Task: estimate the r2SCAN+rVV10 result for an unsupported (001) nanosheet comprising 6 cationic layers of orthorhombic Pca21-Hf₀.₅Zr₀.₅O₂ (slab with 1 H₂O taken up per side in a 26 Å² cell, c as the polar axis, Hf planes alternating with Zr planes, positive/negative faces defined as cut) (remark: not checked against measurements; the film left that phase as it relaxed, and what it became depends on the search; sensitive to the arrangement of H).
Answer: vacuum level (VL) offset of the +P face with respect to the −P face 0.53 eV

Task: estimate the r2SCAN+rVV10 result for a free-standing (111) film of 3 cation layers cut from polar orthorhombic (Pca21) ZrO2 (polar axis c, with 4 × (O replaced by 2 F) on each face per 46 Å² cell) (remark: not checked against measurements; it may have no barrier to the lower form; only metastable).
Answer: vacuum level (VL) offset of the +P face with respect to the −P face -0.51 eV and Δ(E_vac − E_VBM) relative to the bare film (bulk VBM, mean of the two faces) 2.22 eV

Q: What does r2SCAN on r2SCAN+rVV10 geometries give for a free-standing (011) film of 12 cation layers cut from polar orthorhombic (Pca21) HfO2 (polar axis c, with 3 H2O taken up on each face and 1 × (H⁺ taken off on the positive face and H⁺ added on the negative face) per 37 Å² cell) (remark: not checked against measurements; some molecules are loosely bound and turn easily; sensitive to the arrangement of H)?
A: The vacuum level (VL) offset of the +P face with respect to the −P face is 0.08 eV.